Simulation summary

Compound  Space group  System  Functional  Remark  Result
gas-phase reaction AlH2(CH3) → Al(CH3) + H2  -  -  optB88-vdW//PBE0-D3(BJ)  the same calculation in ωB97M-V missed its lab check on main-group barriers  activation enthalpy at 298 K (one step) 251.7 kJ/mol
gas-phase dissociative ionization e⁻ + AlMe(PH3) → AlMe + PH3⁺ + 2 e⁻  -  -  ωB97M-V//ωB97X-D3(BJ)  not checked against measurements  thermochemical threshold energy at 0 K 9.93 eV
zincblende aluminum arsenide  -  N diffusing interstitially, path: the lowest for long-range travel, charge -1  DFT-PBEsol  not checked against measurements  migration barrier 1.36 eV; migration volume (positive if pressure raises the barrier) -4.0 Å³; slope of the migration barrier with tensile biaxial strain in the (001) plane (minimum over orientations) -48 meV/%; slope of the migration barrier with tensile biaxial strain in the (001) plane (maximum over orientations) 59 meV/%; slope of the migration barrier with tensile strain under uniaxial stress along [110] (minimum over orientations) -45 meV/%; slope of the migration barrier with tensile strain under uniaxial stress along [110] (maximum over orientations) 56 meV/%
the gas-phase dissociation SnMe3(CH2tBu) → SnMe2(CH2tBu) + CH3  -  -  PBE0-D3(BJ)//ωB97X-D3(BJ)  not checked against measurements  bond dissociation energy at 0 K 2.86 eV
free-standing (001) slab of polar orthorhombic (Pca21) HfO$_{2}$ with 4 cation layers  -  polar direction c, 26 Å² surface cell with 1 H⁺ attached to the negative face and 1 OH⁻ to the positive face  LDA on r2SCAN+rVV10 geometries  not checked against measurements; sensitive to the arrangement of H  vacuum level at the polarization's positive face minus that at its negative face 0.02 eV
Si(110), with one H on each top Si atom  -  etch step (*Si)(*SiH)2SiCl + Cl(g) → (*SiH)2SiCl2 + *Si• (Cl• breaking the Si-Si back bond), 1.25 nm² cell  r2SCAN+rVV10  -  length of the new Si-Cl bond in the product 2.07 Å
amorphous Si3N4 with 4.3 F and 4.3 NH per nm²  -  inhibitor layer of aniline (bound by aniline → C6H6N* + H*, opening a bond of the surface), 1.16 nm² cell, 0.9 molecules per nm²  r2SCAN+rVV10  one patch of a glass that a learned potential made; the slab has a lower form; this layer may not form  fraction of the surface covered by the molecules' van der Waals spheres 0.33; diameter of the widest opening 7.8 Å; mean height of the molecules' top atoms above the surface 4.1 Å
phosphosilicate glass with one P to eight Si (modelled as Si32P4O74)  -  reaction P-O + NH3 → P-NH2 + H-O of one molecule with one P-O bond, at one 1.57 Å bond picked as typical, with the attacked P bonded to 4 O, and the leaving O to 1 P and 1 Si at an angle of 134° to the bond  r2SCAN+rVV10  the glass is a bond-switching model; the highest of 2 saddles; the H passes by way of another atom; a higher saddle may lie on the way  zero-point correction to the transition-state energy (relative to the free gas and the empty glass) -0.01 eV
the reactant complex of the gas-phase ligand exchange WOCl4 + AlH3 → WH(O)Cl3 + AlH2Cl  -  singlet  r2SCAN-D4//ωB97X-D3(BJ)  not checked against measurements  enthalpy at 298 K relative to the separated reactants -104.8 kJ/mol
F on O's site in amorphous In-Ga oxide (In:Ga = 1:5)  -  at an O site originally bonded to Ga at 1.84 Å, Ga at 1.90 Å, Ga at 1.98 Å  HISS  a learned potential made the glass; not checked against measurements; one site in one model; in a larger cell the conduction band may take its electrons  transition level below conduction band (+1/-1) -0.59 eV
substitutional Al_Si in the a-SiO$_{2}$-based stack between TaN(001) electrodes, O excess 4.0 nm⁻²  -  2.4 Å from the outer electrode plane, interface 1, nearest neighbours 4 O, 8.0×10¹³ per cm²  LAK  one site in one model; the defect moves or rebonds away from this site; includes another atom's leaving its site; not checked against measurements  formation energy at the electrode's Fermi level (against fcc Al and Si) -1.25 eV
pair of neutral Pd and Ba atoms in vacuum  -  state: lowest found, energy reference: free atoms  scalar-relativistic ωB97M-V  not checked against measurements  interaction energy (0.35 Å apart) 9334.4 eV; interaction energy (0.4 Å apart) 6489.8 eV; interaction energy (0.45 Å apart) 4691.4 eV; interaction energy (0.5 Å apart) 3468.3 eV; interaction energy (0.6 Å apart) 1948.1 eV; interaction energy (0.7 Å apart) 1131.1 eV
CaMgSi$_{2}$O$_{6}$ with an amorphous structure  -  reaction Ca-O + H2O → Ca-OH + H-O of one molecule with one Ca-O bond, at one 2.24 Å bond picked for a low transition state, with the attacked Ca bonded to 5 O, and the leaving O to 1 Si, 1 Mg and 1 Ca at angles of 99° and 107° to the bond  transition-state theory on r2SCAN+rVV10  not checked against measurements; a learned potential made the glass; other bonds change too; the attacked bond doesn't fully break; no tunnelling or back reaction  log10 of the prefactor in s⁻¹ (including the zero-point term, 25 °C) 13.9; log10 of the prefactor in s⁻¹ (including the zero-point term, 400 °C) 13.4; log10 of the prefactor in s⁻¹ (including the zero-point term, 900 °C) 13.3
thermal ALD of RhAl on Al/Rh-terminated RhAl(110) from Rh(Me-amd)(CO)2, then Al(N(CH3)2)3, then H2  -  doses: 10 Pa for 2 s then 100 Pa for 10 s then 100 Pa for 10 s, with 5 s purges, Me-amd: N,N'-dimethylacetamidinate  a mean-field microkinetic model on rev-vdW-DF2 (worse than guessing on published processes)  this model missed its lab check; growth from the precursor alone may be false; the precursor already loosens a ligand as it lands; the model has no sink for the precursor's carbon, so any that stays limits growth; by-products leave only because the model's crowding weakens their binding; unlimited, CVD-like growth from an endless supply of gas, off the film's composition, with solid C favoured  net Al growth per cycle (200 °C) 18 atoms/nm²; net Rh growth per cycle (200 °C) 400 atoms/nm²; net Al growth per cycle (300 °C) 1600 atoms/nm²; net Rh growth per cycle (300 °C) 20000 atoms/nm²
AlN(10-10), with one F on each top Al and one H on each top N, after adsorbing 4.3 HF per nm²  -  0.93 nm² cell  r2SCAN+rVV10  a rebuilt layer, which a real surface needn't reach  shift of the vacuum level from the unmodified surface (against the potential deep in the slab) -0.83 eV
gas-phase protolysis Ir(acac)(CO)2 + HCl → IrCl(CO)2 + Hacac  -  Hacac: acetylacetone (enol), acac: acetylacetonate  PW6B95-D3(BJ)//ωB97X-D3(BJ)  the same calculation in ωB97M-V missed its lab check on activation energies; the saddle lies below the separated products  activation enthalpy at 298 K (from separated reactants, singlet path) 72.1 kJ/mol
the gas-phase dissociation SbH2Br⁺ (rearranged) → SbHBr⁺ + H  -  -  ωB97M-V//ωB97X-D3(BJ)  not checked against measurements  dissociation energy at 0 K 1.92 eV
tetragonal OsTa$_{2}$B$_{2}$  P4/mnc  relaxed using the r2SCAN functional  HSE06 + Boltzmann transport with a constant relaxation time  the same calculation in r2SCAN missed its lab check on Hall coefficients for a constant mean free path; the mean Hall coefficient's sign depends on the scattering that is assumed  ordinary weak-field Hall coefficient at 295 K (negative if electron-like) (field along a) 2.65 ×10⁻¹⁰ m³/C; ordinary weak-field Hall coefficient at 295 K (negative if electron-like) (field along c) -9.56 ×10⁻¹⁰ m³/C; ordinary weak-field Hall coefficient at 295 K (negative if electron-like) (averaged over directions) -1.42 ×10⁻¹⁰ m³/C
separation of gas-phase Co(C$_{2}$H$_{4}$) into neutral Co and C$_{2}$H$_{4}$ fragments  -  -  PBE0-D3(BJ)//ωB97X-D3(BJ)  not checked against measurements; the double hybrid and the other functionals disagree; a ground state's spin is unsure  bond dissociation energy at 0 K 0.78 eV
amorphous form of La$_{2}$Si$_{2}$O$_{7}$  -  -  DD-PBE0 on r2SCAN+rVV10 cells  a learned potential made the glass  calculated gap with tail states 7.32 eV
single Ag atom on freestanding monolayer h-BN with a divacancy  -  -  RPBE on r2SCAN+rVV10 geometries  not checked against measurements; leaving the opening costs more  barrier to pass through the sheet from where it lands 0.24 eV
rocksalt magnesium oxide  -  point defect Y$_{\mathrm{Mg}}$, net charge +1 e  HSE06 (partly with r2SCAN force constants) + T-matrix  not checked against measurements; the defect's scattering is probably a little low; a weak resonance can come from the cell's size  resonant phonon-scattering frequency 5.1 THz
Co  P63/mmc  free-standing 0.56 nm diameter [10-10] nanowire, 10 atoms per repeat  DFT-PBEsol  this method missed its lab check on elements' work functions  work function 4.29 eV
trigonal divanadium nitride (V$_{2}$N)  P$\bar{3}$1m  point defect W$_{\mathrm{i}}$  DFT (r2SCAN)  not checked against measurements; it pushes an atom of V off its site  solution energy (against bulk W) 6.47 eV
second transition state in the aqueous cleavage of the Si-O bond of SiH-O at a corner of the cage Si4O6, whose other corners bear H (a cluster model of hydrogen silsesquioxane) by F⁻  -  3 further explicit waters, etchant at 1 mol/L, associative path; at this point: Si-O breaks  B3LYP-D4/C-PCM  -  Si-O distance (bond to the leaving group) 2.232 Å; magnitude of the imaginary frequency 148 cm-1
orthorhombic PtTiSi  Pnma  DFT-r2SCAN optimised structure, b$_{0}$ < a$_{0}$ < c$_{0}$  r2SCAN + spin-orbit coupling  -  ballistic conductance per area (across the (001) plane) 0.0699 ×10¹⁵ S/m²; ballistic conductance per area (across the (100) plane) 0.0588 ×10¹⁵ S/m²; ballistic conductance per area (across the (010) plane) 0.0775 ×10¹⁵ S/m²; ballistic conductance per area (across the (110) plane) 0.0741 ×10¹⁵ S/m²; ballistic conductance per area (across the (101) plane) 0.0615 ×10¹⁵ S/m²; ballistic conductance per area (across the (011) plane) 0.0762 ×10¹⁵ S/m²
gaseous PCl5  -  name: phosphorus pentachloride  CCSD(T)//ωB97X-D3(BJ)  not checked against measurements  adiabatic ionization energy (the cation is in loosely held pieces) 9.08 eV; vertical electron affinity 1.35 eV; adiabatic electron affinity 2.73 eV; anion vertical detachment energy 3.73 eV
gaseous GaCpMe⁺  -  singlet, cation of: (cyclopentadienyl)(methyl)gallium  ωB97X-D3(BJ)  -  shortest Ga-C distance (center to ligand) 1.922 Å; longest Ga-C distance (center to ligand) 2.167 Å; C-Ga-Cp angle 180 degrees
elementary step Si$_{3}$H$_{8}$* + * → SiH$_{3}$SiHSiH$_{3}$* + H* on Mo$_{3}$Si(110) with Si termination  -  -  rev-vdW-DF2  not checked against measurements; an adsorbate has partly split  reaction energy (each species adsorbed separately) -0.19 eV
the gas-phase dissociative electron attachment e⁻ + WCl5(OiPr) → WCl4(OiPr) + Cl⁻  -  -  r2SCAN-D4//ωB97X-D3(BJ)  not checked against measurements  thermochemical threshold energy at 0 K -0.93 eV
glassy InGaZnO$_{4}$  -  O atom (bonded to 1 In and 2 Ga; 3.97 Å from the defect) at interstitial H (charge +1; as a hydroxyl; nearest metals Ga at 2.4 Å, In at 2.5 Å, In at 2.7 Å, In at 2.9 Å and In at 3.0 Å)  DFT (r2SCAN)  such values missed their lab check; a learned potential made the glass  quadrupole coupling C_Q of ¹⁷O 3.65 MHz; field-gradient asymmetry η 0.50
the reaction AlF2I* → AlF2* + I* on Al-terminated Al3Ti(110)  -  -  r2SCAN+rVV10//rev-vdW-DF2  the same calculation in rev-vdW-DF2 missed its lab check  activation barrier from the adsorbed reactant 0.30 eV; energy of the transition state relative to the gas-phase reactant -2.20 eV